MACE-MPA-0 (machine-learned potential) gives rhombohedral Mg₄SeTe₃ [R3m] a volume of 32.4 Å³ per atom.
hybrid DFT (HSE06) gives Ti2Mo [P4/mmm] an energy of formation of 0.05 eV per atom.
DFT (r2SCAN) predicts that tetragonal Si₇C [P4̄m2] (-1.6% biaxial strain in the (110) plane) has a density of states within about 0.2 eV of the Fermi level of 0.028 states/eV per atom, an energy relative to the unstrained cell of 6.158 meV/atom and a mean in-plane stress, positive in tension of -3.616 GPa.
hybrid DFT (HSE06) predicts that trigonal CaLa₂Te₃ [P3̄m1] has an elastic constant C33 of 71.35 GPa, an elastic constant C44 of 41.39 GPa, a Poisson's ratio (Hill average) of 0.287, a longitudinal speed of sound in a polycrystal of 3.793 km/s, a transverse speed of sound in a polycrystal of 2.074 km/s and an elastic Debye temperature of 214.1 K.